Calculated properties

With DFT-r2SCAN, we obtain for Hf₂SSeTe₂ (Pmm2) (at 0.5 GPa) a lattice constant a of 3.812 Å, a lattice parameter b of 12.19 Å, a c-axis length of 7.421 Å, a mass density of 6.966 g cm⁻³, a mean distance to the closest neighbouring atom of 2.618 Å and a minimum first-shell distance around Se of 2.513 Å.